Calculated properties

Au2YSi2 in I4/mmm, Ge_Si, 1 in 10; TM (remark: doubtful: it includes the strain energy of another functional's geometry); substitution energy 0.26 eV
CaAu6Ge2 in P4/mmm, Ga substituting for Au (12-fold site), 1 in 24; PBEsol; substitution energy -0.44 eV